Simulation summary

Task: estimate the r²SCAN, against HSE06's band edges result for the point defect Sc_Ti in BaSr3Ti4O12 (space group I4mm).
Answer: donor transition level below the conduction band minimum 3.17 eV, acceptor ionization energy 0.20 eV, depth ΔE of the deepest defect level from the closer of E_c and E_v 0.20 eV, defect luminescence band maximum 2.29 eV and classical carrier capture barrier ΔE_b 1.54 eV